Computed values

At the DFT-LDA level, intermetallic ScAuZnAl (F$\bar{4}$3m) shows a formation energy of -0.60 eV per atom. At the HSE06 hybrid DFT level, intermetallic Zr$_{2}$TiZn (P4$_{2}$/mmc) (remark: doubtful: it includes the strain energy of another functional's geometry) shows a formation energy of -0.02 eV per atom.